DFT results

crystal  space group  system  functional  theoretical band gap [eV]
CuSnSr  P63/mmc  -  rev-vdW-DF2  0.00
NNbTa  P4/nmm  -  DFT-LDA  0.00
Fe5Al4Si  P4/mmm  -  BEEF-vdW  0.00
GaLa  Pm-3m  -  r²SCAN+SOC  0.00
Ca2Pd2Zn  Immm  +5.4% shear strain between [010] and [100]  HSE12  0.00
BaCd2Cs2S4  C2/m  -  HSE06 hybrid DFT  2.86
WRh2Ga  I4/mmm  -  r2SCAN meta-GGA  0.00
SnZnTe2  P3m1  -  HSE06+D3(BJ)  0.24